{"formula": "CdNa₂Pb", "sg": "F-43m", "case": "point defect v_Cd[0], supercell of 32 atoms", "xc": "r2SCAN meta-GGA", "density of states within about 0.4 eV of the Fermi energy [states/eV per atom]": 0.208}
{"formula": "C15 Rh₂Y", "case": "point defect Hᵢ[0], Y-rich case, periodic cell with 24 atoms", "xc": "DFT-LDA", "remark": "doubtful: it includes the strain energy of another functional's geometry", "defect formation enthalpy ΔH_f [eV]": -0.25}
{"formula": "Se₄SnTa", "sg": "P2/m", "case": "point defect Snᵢ[0], 24-atom supercell, referenced to the pure elements", "xc": "MACE-MPA-0 (machine-learned potential)", "remark": "doubtful: it includes the strain energy of another functional's geometry", "defect formation enthalpy ΔH_f [eV]": 0.94}
{"formula": "AlBN2", "case": "sheet", "xc": "HSE06 hybrid DFT", "calculated bandgap energy [eV]": 4.52}
{"formula": "Cd₆SSe₅", "sg": "R3", "case": "point defect S_Se[0] (site 2 of 3), supercell of 24 atoms", "xc": "r2SCAN meta-GGA", "average outward displacement of the defect's nearest neighbors [Å]": -0.085, "maximum change in position of a host atom [Å]": 0.087}
{"formula": "O₂Zr", "case": "(100)-oriented slab, thickness ~8 Å, Se replacing the outermost O atoms", "xc": "MS2", "valence band maximum below the vacuum level [eV]": 6.68}
{"formula": "CGe₃", "sg": "P6₃mc", "case": "point defect v_Ge[0] (next to 1 C), supercell of 32 atoms", "xc": "GGA-PBE", "remark": "doubtful", "density of states within about 0.4 eV of the Fermi energy [states/eV per atom]": 0.198}
{"formula": "SiO2", "sg": "C2221", "case": "(110) surface, 4.3 Å film", "xc": "r2SCAN meta-GGA", "remark": "doubtful: it includes the strain energy of another functional's geometry", "surface formation energy [J/m2]": 0.68, "observed": "SiO2 (phase not stated): mean surface energy = 0.287 J/m²"}
{"formula": "Ba₂NbO₆Ti", "sg": "P4/mmm", "xc": "GGA-PBE", "average volume per atom [Å³ per atom]": 13.6}
{"formula": "Mo5B2Si", "sg": "Fmmm", "case": "Zn substituting for Si, 1 in 4", "xc": "DFT-LDA", "density of states within about 0.4 eV of the Fermi energy [states/eV per atom]": 0.585}
{"formula": "MoN", "sg": "P63/mmc", "case": "W substituting for Mo (site 2 of 2), 1 in 16", "xc": "DFT-LDA", "density of states within about 0.4 eV of the Fermi energy [states/eV per atom]": 0.416}
{"formula": "O₄TaV", "sg": "I4₁md", "xc": "GGA-PBEsol", "ΔE_f [eV/atom]": -2.63}